At the r²SCAN+rVV10 level, the point defect La(Mo) in 2H-MoSe2 in P63/mmc (remark: the spin is unsure) shows a m_loc(La), q = -2, PAW-sphere projection of 0.03 Bohr magnetons. According to r²SCAN, the point defect La(Y) in rhombohedral YOF (remark: this charge state isn't settled) has a m_loc(La), q = +3, PAW-sphere projection of -0.01 Bohr magnetons and a m_loc(La), q = -1, PAW-sphere projection of 0.09 Bohr magnetons.